crystal & symmetry & system & method & remark & E_rel (reference: R3m ordering, 29% unlike pairs) [meV per atom] \\
\hline
Al5P2AsSb2 & R3m & R3m order with 14% unlike pairs & N12 & doubtful: it includes the strain energy of another functional's geometry & -0.568 \\
Sn3Si4Ge7 & R3m, rhombohedral & R3m ordered phase, 43% dissimilar pairs & AM05 & - & -0.405 \\
Hg4Zn3Te7 & R3m, rhombohedral & R3m ordered phase, 14% dissimilar pairs & DFT (PBEsol) & - & 0.058 \\